With r2SCAN, we obtain for CaMg3Se4 (space group No. 8) (at 2 GPa) a longest Mg–neighbour distance in the first coordination sphere of 2.780 Å and a ΔV/V0 of -10.76 %. Calculations on MgVO2 (space group No. 12) (-1% axial strain in the [100] direction) with HSE06 yield a longest Mg–neighbour distance in the first coordination sphere of 2.103 Å and an average lateral strain of 0.214 %. With r2SCAN, we obtain for Ba2Mg2SeS3 (space group Pmm2) (+1% uniaxial strain along [001]) a longest Mg–neighbour distance in the first coordination sphere of 2.618 Å and an average lateral strain of -0.237 %. Calculations on Mg3Zn2O5 (space group C2/m) (+0.75% biaxial strain in the (010) plane) with HSE06 yield a longest Mg–neighbour distance in the first coordination sphere of 2.131 Å and an εzz (z normal to the (010) plane) of -0.418 %. Calculations on Mg3ZnO4 (space group No. 47) with r2SCAN yield a longest Mg–neighbour distance in the first coordination sphere of 2.111 Å. Calculations on MgV2O6 (space group No. 12) (-1.2% axial strain in the [100] direction) with PBEsol (remark: doubtful: a label or description may not fit the structure that was computed) yield a longest Mg–neighbour distance in the first coordination sphere of 2.187 Å and an average lateral strain of 0.042 %. With r2SCAN, we obtain for MgHg3S2Te2 (space group No. 6) (under biaxial strain of -0.8% in the (001) plane) a longest Mg–neighbour distance in the first coordination sphere of 2.429 Å and an εzz (z normal to the (001) plane) of 0.945 %. Calculations on Mg2V2O7 (space group No. 12) (under biaxial strain of -1% in the (100) plane) with r2SCAN yield a longest Mg–neighbour distance in the first coordination sphere of 2.192 Å and an εzz (z normal to the (100) plane) of 1.190 %. Calculations on Mg2SiO4 (space group No. 36) with r2SCAN yield a longest Mg–neighbour distance in the first coordination sphere of 2.119 Å. With r2SCAN, we obtain for Co2RhNi3Mg6 (space group No. 71) a longest Mg–neighbour distance in the first coordination sphere of 2.632 Å. Calculations on MgMnPt2 (space group No. 47) (+1.5% axial strain in the [110] direction) with r2SCAN yield a longest Mg–neighbour distance in the first coordination sphere of 2.981 Å and an average lateral strain of -0.506 %. With r2SCAN, we obtain for MgB2C2 (space group No. 58) (at 10 GPa) a longest Mg–neighbour distance in the first coordination sphere of 2.386 Å and a ΔV/V0 of -6.879 %.